With transition-state theory on rev-vdW-DF2//r2SCAN+rVV10 (no better than guessing on published processes), we obtain for the initial uptake of tricarbonyl(trimethylenemethane)ruthenium after the inhibitor aniline (100 Pa; a full layer wherever it stays) on bare Mo(110) versus amorphous SiO2 with 4.1 OH per nm² (precursor at 10 Pa) (remark: this method missed its lab check on sticking probabilities; first steps on ideal surfaces, not a film's selectivity; one patch of a glass that a learned potential made; the limits are for a further step that takes 1 s or no time; the reference surface relaxed to a lower form; the slab has a lower form; this approach missed its lab check on selectivity; uptake on Mo(110) is rough) a lower bound on the orders of magnitude by which uptake is faster on Mo(110) than on SiO2 at 150 °C of -9.7, a lower bound on the orders of magnitude by which uptake is faster on Mo(110) than on SiO2 at 250 °C of -10.7, a lower bound on the orders of magnitude by which uptake is faster on Mo(110) than on SiO2 at 350 °C of -11.2, an upper estimate of log10 of the uptake rate on Mo(110) relative to SiO2 at 150 °C of -7.1, an upper estimate of log10 of the uptake rate on Mo(110) relative to SiO2 at 250 °C of -3.8 and an upper estimate of log10 of the uptake rate on Mo(110) relative to SiO2 at 350 °C of -1.3.